Calculations on Li2NiCl4 (Cmmm) with r2SCAN+rVV10 yield a net moment of 0.29 μB/atom.
With DFT-PBE, we obtain for Ce2CoAgIn (No. 26) (+1% (100) biaxial strain) a net moment of 0.05 μB/atom.
With DFT-PBEsol, we obtain for IrMn (P4/mmm) (+3% uniaxial strain along [110], other dimensions held) (remark: doubtful) a net moment of 0.55 μB/atom.
Calculations on BiVAl2O6 (No. 146) with DFT-PBEsol yield a net moment of 0.20 μB/atom.
With DFT-PBEsol, we obtain for Cr3Mn3Bi2 (No. 187) a net moment of 0.80 μB/atom.
With DFT-PBE, we obtain for YCr4As2 (No. 58) a net moment of 0.00 μB/atom.
With DFT-PBE, we obtain for WCu2Al (No. 225) a net moment of 0.00 μB/atom.
Calculations on Cu6FeGeS8 (No. 216) (at p = 5 GPa) with DFT (LDA) yield a net moment of 0.11 μB/atom.